crystal; space group; case; theory; ionization energy [eV]
InSbS4; P2/m; sheet, 3 layers; rev-vdW-DF2; 6.5